Simulation summary

CHCOH adsorbed on the Rh (211) facet; rev-vdW-DF2; minimum bond length from adsorbed-species carbon to surface rhodium 2.06 Å; adsorbate C–H bond length 1.10 Å; d_C–C of the adsorbed species 1.44 Å; adsorbate C–O bond length 1.36 Å; adsorbate O–H bond length 0.98 Å